r2SCAN+rVV10 predicts that GaMe3 adsorbed on α-cristobalite SiO2(101) with 4.9 single silanols per nm² (coverage 0.61 per nm², intact) (remark: this method missed its lab check) has a ΔE_ads (negative means binding) of -0.81 eV.
optB88-vdW//r2SCAN+rVV10 gives (benzene)(1,3-cyclohexadiene)ruthenium adsorbed on a full inhibitor layer of aniline (bound by aniline → C6H6N* + ½ H2; 1.9 per nm²), less one molecule per cell, on bare Ru(0001) slab (1.57 nm² supercell) (remark: not checked against measurements) a ΔE_ads for the molecularly adsorbed state (negative = stable) of -2.32 eV.
r2SCAN on r2SCAN+rVV10 geometries predicts that an isolated slab with 6 metal-atom layers built from bulk ferroelectric Pca21 ZrO₂ in the (100) orientation (polar along c, 1 × (2 N in place of 3 O) on each face of the 26 Å² cell) (remark: not checked against measurements) has a surface energy (mean of both faces, relative to the crystal and free NH3 and H2O at 0 K) of 5.20 J/m^2, a total energy referenced to the monoclinic (P21/c) bulk crystal and isolated NH₃ and H₂O at T = 0 K of 1443.0 meV per cation, an E(parent bulk) − E(monoclinic P21/c bulk) of 50.0 meV per cation, an E_sub per 2 N replacing 3 O (bare film reference, NH₃ source, H₂O by-product, negative if favorable) of 5.941 eV and a size of the vacuum-level shift from one face to the other of 0.04 eV.
r2SCAN+rVV10 predicts that tetragonal (P42/nmc) ZrO₂ doped with 6.25 at.% Ce (cation basis) (epitaxially strained to the (111) plane of the polar phase at -2% biaxial strain, in its own lowest-energy orientation, single Zr₃₀Ce₂O₆₄ SQS) has a mean BEC of Ce of 5.41 e, a mean BEC of Zr of 5.47 e and a mean BEC of O of -2.73 e.
HSE06 on r2SCAN geometries predicts that an O atom (of a hydroxyl; neighbours Ga at 1.97 Å (which has 4 O), In at 2.24 Å (5 O), Zn at 2.31 Å (5 O); H at 0.966 Å; 0.97 Å from the defect) at interstitial H (charge +1; as a hydroxyl; nearest metals Ga at 2.4 Å, In at 2.6 Å, Zn at 2.8 Å, Ga at 3.2 Å and Zn at 3.3 Å) in low-density a-InGaZnO₄ (ρ = 4.75 g/cm³) (remark: such values missed their lab check; a learned potential made the glass) has a ¹⁷O C_Q of -7.10 MHz and a η (EFG) of 0.63.
harmonic transition-state theory on r2SCAN+rVV10//rev-vdW-DF2 predicts that the reaction SiF* + H* → HF* + Si* on Ni/Si-terminated NiSi(010) (axes b < a < c) (remark: the same calculation in rev-vdW-DF2 missed its lab check on barriers) has a common logarithm of the rate constant of the forward reaction in s⁻¹ per site, at 200 °C and unit coverages of -13.2, a common logarithm of the rate constant of the forward reaction in s⁻¹ per site, at 300 °C and unit coverages of -8.5, a common logarithm of the rate constant of the forward reaction in s⁻¹ per site, at 400 °C and unit coverages of -5.3 and a log10 of the reverse reaction rate per site in s⁻¹ at unit coverages and 300 °C of 7.9.
PBEsol on HSE06 geometries gives the scandium interstitial in elemental silicon-I (charge +1, spin 1, about C3v symmetry, nucleus: Si with 4 Si at 2.35 to 2.48 Å and 1 Sc at 2.77 Å, 2.77 Å from the atom with the most spin, mean of 3 alike) (remark: the ground state is unsure; the isotropic part lacks core polarization) a ²⁹Si isotropic hyperfine coupling constant of 2.26 MHz and an axial spin-dipolar term b of the ²⁹Si A-tensor (A∥ = a_iso + 2b) of -1.24 MHz.
LAK on r2SCAN geometries predicts that an In atom (bonded to 6 O; 3.27 Å from the defect) at interstitial H (charge +1; as a hydroxyl; nearest metals Ga at 2.5 Å, In at 2.5 Å, In at 2.5 Å, Zn at 2.7 Å and In at 3.3 Å) in amorphous phase of In-Ga-Zn-O with 4:1:1 cation stoichiometry (remark: such values missed their lab check, which had only other elements; a learned potential made the glass) has a ¹¹⁵In nuclear quadrupole coupling constant (C_Q) of -137 MHz.
PBE0-D3(BJ)//ωB97X-D3(BJ) gives the gas-phase dissociative ionization e⁻ + GeCl3(OSiMe3) → GeCl2(OSiMe3) + Cl⁺ + 2 e⁻ (remark: not checked against measurements) a thermodynamic threshold energy at 0 K of 16.82 eV.
HSE06-D3(BJ)//r2SCAN+rVV10 gives the etch step (*Ge)2(*GeH)GeH + MeOH(g) → (*Ge)2(*GeH)Ge(OCH3) + H2(g) (MeOH replacing H) on Ge(100)-(2×1), with one H on each dimer atom (1.28 nm² cell) (remark: not checked against measurements) a reactant adsorption energy (negative if bound) of -0.30 eV, a relative energy of the separated products (separated reactants = 0) of -0.06 eV, a reaction energy before product desorption (relative to isolated reactants) of -0.15 eV and an E_des of the gaseous product of 0.09 eV.
dielectric-dependent range-separated hybrid r2SCAN gives sodium atom replacing tungsten in a free-standing 2H-WSe₂ monolayer (remark: such values missed their lab check) an E(−1/−2) - E_VBM of 2.23 eV, an E_CBM - E(−1/−2) of 0.35 eV and a (-1/-2) charge transition level relative to the vacuum level of -3.54 eV.
ωB97X-D3(BJ) predicts that an intermediate minimum on the potential energy surface for the gas-phase ligand exchange WO₂Cl₂ + BH₃ → WH(O)₂Cl + BH₂Cl (singlet, whose only reacting bonds are the old W-Cl and the new W-H, off the path) has an entropy minus the summed entropies of the isolated reactants, all at 1 bar and 298 K of -129.2 J/(mol K), a length of the additional O-B bond between the two reactants of 1.36 angstrom, a MBO of the extra O–B bond between the two reactants of 1.09 and a Hirshfeld charge of the first reactant fragment of -0.08 e.
DFT (r2SCAN) predicts that the complex formed by an oxygen-site vacancy and a silicon atom occupying a hafnium lattice site in hafnium zirconate (Pc, monoclinic) (polar orthorhombic phase, Hf and Zr in alternate (001) planes, charge +2, on the O site with 2 Hf at 2.04 to 2.14 Å and 1 Zr at 2.17 Å, atom: Hf with 6 O at 2.05 to 2.17 Å, 2.3 Å from the defect) has a net Bader charge on Hf in the ground state of 2.61 e and a shift in the QTAIM atomic charge of Hf from its value in the defect-free crystal of -0.05 e.
optB86b-vdW on r2SCAN geometries gives Al in solid solution in cobalt disilicide (Fm-3m, cubic) (chemical potentials bounded by the elemental phases or spontaneous vacancy formation, competing compounds not considered) (remark: not checked against measurements) an activation energy for interstitial diffusion at equilibrium under Co-rich conditions, referenced to the most stable site of 4.40 eV and an activation energy for interstitial diffusion at equilibrium under Si-rich conditions, referenced to the most stable site of 3.73 eV.
r2SCAN ΔSCF on r2SCAN+rVV10 geometries gives a surface Ti atom (bonded to 5 N, and to Si of the adsorbate; 0.1 Å below the adsorbate-free surface's top heavy atom) beside reacted SiCl4 (split into Cl3Si (on Ti) and Cl (on Ti)) on bare TiN(100) surface (θ = 0.86 nm⁻²) (remark: its lab check passed, but had no case like this; its calibration, in a metal, may not carry over; other products may be lower) a binding energy of the Ti 2p3/2 photoemission line (zero at the Fermi level, calibrated using one measured line) of 454.77 eV.
r2SCAN-D4//ωB97X-D3(BJ) predicts that the gas-phase dissociative electron attachment e⁻ + SiMe3(Me-amd) → SiMe3 + Me-amd⁻ (Me-amd: N,N'-dimethylacetamidinato) (remark: not checked against measurements) has a thermodynamic threshold energy at 0 K of 2.17 eV.
ωB97M-V//ωB97X-D3(BJ) predicts that the formation of the GaH(PH₃)⁺/H⁻ ion pair in electron collisions with free GaH₂(PH₃) molecules (remark: not checked against measurements) has a thermodynamic threshold energy at 0 K of 8.43 eV.
PBE0-D3(BJ) gives gaseous Rh(allyl)(cod) (cod: 1,5-cyclooctadiene) a shortest Rh-C bond in the coordination sphere of the central atom of 2.136 angstrom, a longest Rh–C distance from central atom to ligand of 2.163 angstrom, a partial charge on the central Rh from IAO population analysis of 0.53 e and a q(Rh) of the central atom from Bader analysis of 0.40 e.
DFT (r2SCAN) predicts that a boron atom occupying an oxygen lattice site in ferroelectric orthorhombic hafnium(IV) oxide (substitutional site 4a, first coordination shell 3 × Hf and 1 × O, average site-to-neighbour distance 2.21 Å) has a nearest-neighbour B–O distance, charge state -1 of 1.58 angstrom, a magnitude of the B displacement from its lattice site for defect charge -1 of 0.99 angstrom, a nearest-neighbour B–Hf distance, charge state -3 of 2.11 angstrom and a magnitude of the B displacement from its lattice site for defect charge -3 of 0.38 angstrom.
PBEsol on r2SCAN geometries predicts that Cu in solid solution in Nb₄N₃ (I4/mmm, tetragonal) (chemical potentials bounded by the elemental phases or spontaneous vacancy formation, competing compounds not considered) (remark: not checked against measurements; this route is in doubt) has an activation energy for interstitial diffusion at equilibrium under Nb-rich conditions, referenced to the most stable site of 3.96 eV and an activation energy for interstitial diffusion at equilibrium under N-rich conditions, referenced to the most stable site of 6.00 eV.
HSE06-D3(BJ)//r2SCAN+rVV10 gives the etch step (*N)2(*NH)Si(NH2) + HF(g) + HF(g) → (*N)(*NH)SiF(NH2) + *NH + HF(g) (HF breaking the Si-N back bond (to *N), with a second HF as the proton's relay) on amorphous Si3N4 with 4.3 NH2 and 4.3 NH per nm² (at the Si that starts bonded to N at 1.71, N at 1.71, N at 1.81 and N at 1.85 Å, whose 1.81 Å bond breaks, 1.16 nm² cell) (remark: not checked against measurements; its edge-sharing tetrahedra may be unusually reactive; one patch of a glass that a learned potential made; one site of one small amorphous model; the surface is metastable, as it has a lower form) a relative energy of the separated products (separated reactants = 0) of -1.19 eV and a reaction energy before product desorption (relative to isolated reactants) of -1.72 eV.
ωB97M-V//ωB97X-D3(BJ) predicts that the gas-phase dissociation ZnMe(OMe)⁻ → ZnMe + OCH3⁻ (remark: not checked against measurements; the ion is at best metastable) has a dissociation energy (T = 0 K) of 2.04 eV.
hybrid DFT (HSE06) predicts that ZrO₂:(Zn,Mo) in the polar Pca2₁ phase, on 3.12% and 3.12% of cation sites respectively (zero stress, one Zr₃₀ZnMoO₆₄ special quasirandom structure (SQS)) (remark: not checked against measurements) has a calculated energy gap (counting any defect levels) of 3.42 eV.
ωB97M-V//ωB97X-D3(BJ) predicts that the gas-phase dissociation PHBr2 → PBr2 + H (remark: not checked against measurements) has a BDE(0 K) of 3.07 eV.
rev-vdW-DF2 predicts that the reaction CuO(acac)* → CuO* + acac* on Cu(111) (acac: acetylacetonate) (remark: this method puts whole depositions too far uphill) has a ΔE_r (each adsorbed species calculated separately) of 0.87 eV.
rev-vdW-DF2 predicts that the reaction cyclo[CCHCHCHCHCH]* → cyclo[CCCHCHCHCH]* + H* on Si-terminated C54-TiSi2(111) (remark: not checked against measurements) has a ΔE_r (each adsorbed species calculated separately) of -0.10 eV.
DFT (r2SCAN) predicts that an O vacancy with added 2 H near the interface of amorphous Al2O3 on amorphous InGa3Zn2O8 (5.2 Å into the amorphous Al2O3 from interface 1) (remark: one site in one model; one charge is only metastable; the same calculation in HSE06 missed its lab check) has a thermodynamic transition level ε(+2/+1) relative to the valence band maximum of amorphous InGa₃Zn₂O₈ of 4.72 eV and a thermodynamic transition level ε(+2/0) relative to the valence band maximum of amorphous InGa₃Zn₂O₈ of 2.97 eV.
rev-vdW-DF2 predicts that the reaction CH2CHCH* + O* → CH2CHC* + OH* on Ir(111) has a breaking C-H bond distance at the TS of 1.37 angstrom, a d(H–O) at the transition state for the incipient bond of 1.28 angstrom, an imaginary frequency of the transition state (magnitude, rigid slab) of 1594 cm^-1, a total net Bader charge of the adsorbed species in the TS geometry of -0.93 e and a ZPVE correction to the forward barrier height of -0.15 eV.
PBE0-D3(BJ)//ωB97X-D3(BJ) predicts that the gas-phase dissociative electron attachment e⁻ + ZrMeF → ZrF + CH3⁻ (remark: not checked against measurements; a ground state's spin is unsure) has a thermodynamic threshold energy at 0 K of 3.25 eV.
DFT-PBEsol predicts that an anatase cell of 8 TiO₂ units in which calcium replaces 1 of the titanium atoms and 1 oxygen atom is missing (most stable configuration found, fully relaxed cell, Cm symmetry, parent anatase axes a ≤ b) (remark: not checked against measurements; the anatase cell is probably only metastable; the cell is polar, so this may be a frozen ferroelectric's response; includes local shifts around the defects) has a polarization P from ionic displacements and formal charges of 4.5 μC/cm2.
ωB97M-V/SMD//B3LYP-D4 gives the aqueous reaction H2O2 + GeH2(OH)(GeH3) → H2O + GeH2(OH)(OGeH3) (undissociated molecules at 1 mol/L in pure water, no explicit solvent) (remark: checked against only a few measurements) a Gibbs free energy change for the reaction at 25 °C of -370.8 kJ mol⁻¹ and a Δ_rE (electronic) of -385.3 kJ mol⁻¹.
LAK gives VIr3 (Pm-3m) (remark: not checked against measurements) a G/A (ballistic) across (001) of 0.688 ×10¹⁵ S/m², a G/A (ballistic) across (110) of 0.665 ×10¹⁵ S/m², a G/A (ballistic) across (111) of 0.680 ×10¹⁵ S/m² and a mean ballistic G/A, averaged over all planes of 0.674 ×10¹⁵ S/m².